Calculated properties

(101) surface of α-cristobalite SiO2 with a single-silanol density of 4.9 nm⁻², C atom (in C7H19HfN2O; bonded to 3 H and N; 3.9 Å above the adsorbate-free surface's top heavy atom) of the adsorbed product of the step O-Hf(NEtMe)3* + MeOH → O-Hf(NEtMe)2(OMe)* + HNEtMe (earlier: Hf(NEtMe)4 binds at O-H and loses NEtMe as HNEtMe), at a coverage of 0.61/nm² by PBEsol ΔSCF on r2SCAN+rVV10 geometries (remark: its lab check passed, but had no case like this; the product may have lower forms) → C 1s XPS binding energy referred to the vacuum level of the surface before adsorption and calibrated to a single measured peak 290.55 eV